DFT results

1. monoclinic Sr2CdMoO6 [P21/c]: DFT-r2SCAN computed Eg^dir 2.85 eV
2. orthorhombic LaNb3O9 [Pnma]: DFT-r2SCAN ΔHf -3.14 eV/atom
3. hexagonal manganese diboride (MnB2) [P6/mmm]: DFT-PBEsol ΔHf -0.32 eV/atom; vs measured: formation enthalpy = -94.2 kJ/mol (298 K)
4. monoclinic Rb3Ti8O17 [Cm]: DFT-r2SCAN volume per atom 13.2 A^3/atom
5. orthorhombic Zn2OH(OH) [Pmn21]: DFT-r2SCAN volume per atom 10.6 A^3/atom
6. trigonal LiSbTe2 [P-3m1]: r2SCAN+rVV10 compression modulus 35 GPa
7. trigonal Y2ZrC2 [P-3m1]: r2SCAN+rVV10 (remark: the magnetic order is undecided) maximum magnetic moment on an individual atom 0.03 Bohr magnetons, magnetisation μ0M 0.05 T, absolute value of the spin polarization at EF 16 %
8. monoclinic ZnReSiO2N2 [Cm], (010)-oriented surface: DFT-PBEsol surface energy γ 1.96 J m⁻²
9. orthorhombic Mg3ZnO4 [Pmma]: DFT-HSE06 computed E_gap 4.41 eV
10. orthorhombic K2Pt8Ge [Amm2], (160)-oriented surface: DFT-PBEsol surface energy γ 1.24 J m⁻²
11. SrBiTiO3F3 [Pc]: r2SCAN+rVV10 volumetric mass density 6.42 g/cc, energy relative to competing phases 49 meV per atom, cohesive energy of the solid 5.47 eV/atom
12. rhombohedral mercury titanate (HgTiO3) [R-3]: DFT-HSE06 computed E_gap 3.01 eV
13. hexagonal Hf5Zr4N10 [P63/mmc]: DFT-r2SCAN volumetric mass density 10.20 g/cc, cohesive energy of the solid 7.19 eV/atom, total density of states (TDOS) at EF 0.202 per eV per atom
14. CsY6Ni3Si3Cl6 [P-62m]: r2SCAN+rVV10 volumetric mass density 3.77 g/cc, energy relative to competing phases -55 meV per atom, cohesive energy of the solid 5.06 eV/atom, total density of states (TDOS) at EF 0.27 per eV per atom
15. monoclinic La2NiHfO6 [P21/c]: r2SCAN+U volumetric mass density 7.76 g/cc, energy relative to competing phases 9 meV per atom
16. tetragonal Mg15NiO16 [P42/mmc]: r2SCAN0 total magnetic moment per atom 0.06 μB per atom
17. trigonal tungsten hexaazide (W(N3)6) [P-3]: DFT-HSE06 computed Eg^dir 2.73 eV, computed band gap including spin-orbit coupling 2.66 eV
18. rhombohedral Sr3YScO6 [R-3c], (10-10)-oriented surface: DFT-r2SCAN surface energy γ 1.21 J m⁻²
19. cubic Sc7ThN8 [Fm-3m]: DFT-r2SCAN shear modulus G 140 GPa, Young's modulus E 340 GPa
20. rhombohedral CuVO3 [R3c]: r2SCAN+U shear modulus G 40 GPa, Young's modulus E 109 GPa
21. tetragonal Ca4Bi2Al8Te13 [I-4]: r2SCAN+rVV10 volumetric mass density 4.45 g/cc, energy relative to competing phases 109 meV per atom, cohesive energy of the solid 3.59 eV/atom
22. orthorhombic Sc5Ge2S3 [Cmmm]: DFT-r2SCAN volumetric mass density 4.23 g/cc, energy relative to competing phases 51 meV per atom, cohesive energy of the solid 5.30 eV/atom, total density of states (TDOS) at EF 0.45 per eV per atom
23. tetragonal TiTa2W5Hg [P4/nmm]: DFT-r2SCAN maximum magnetic moment on an individual atom 1.03 Bohr magnetons, absolute value of the spin polarization at EF 2 %
24. tetragonal MnAlSi [P4/nmm]: a learned potential, on slabs that it relaxed and DFT didn't ⟨γ⟩_Wulff (MLIP-relaxed slabs, not DFT-relaxed) 2.25 J m⁻², relative area of the predominant {hkl} family on the equilibrium crystal shape (ECS), from MLIP-optimized slabs without DFT reoptimization 23 %, equilibrium crystal shape (ECS) flatness (slabs relaxed by ML potential, not DFT) 1.11, elongation of the Wulff construction from slabs optimized with a machine learning interatomic potential but not with DFT 1, Wulff particle sphericity Ψ (surface slabs relaxed by a machine-learning force field, not DFT) 0.95